Computed values

According to rev-vdW-DF2, SiH2(NMe2)2 adsorbed on Ir(111), with a quarter layer of O in fcc hollows (2×2) (coverage 0.98 per nm², intact) (remark: at best metastable, as a reacted form is lower in r2SCAN+rVV10) has a shortest H_ads–Ir_surf bond distance of 1.70 angstrom.